[r²SCAN] added Rh atom in a-HfSiO₄, ground-state site in each structural model, averaged over models (remark: not checked against measurements; a learned potential made the glass): (3+/2+) level relative to the valence band maximum = 0.75 eV, (2+/+) level relative to the valence band maximum = 1.85 eV, (+/0) level relative to the valence band maximum = 2.65 eV, (0/-) level relative to the valence band maximum = 2.97 eV
[HSE06] Si, substitutional Ag impurity, ground-state configuration in each charge state (remark: the spin is unsure): (+/0) level relative to the valence band maximum = 0.30 eV, pressure coefficient of the (+1/0) transition level relative to the valence band maximum = 0 meV/GPa, shift per unit pressure of the (+1/0) trap depth measured from the conduction band edge, EC − ET = -17 meV/GPa [experiment: Si (Fd-3m): defect level above the valence band 0.37 eV (for Ag, donor, substitutional, DLTS)]